Calculated properties

According to HSEsol+SOC, HfRh<sub>4</sub>Cu<sub>2</sub>Si (P4/mmm, No. 123) has a calculated band gap of 0.00 eV.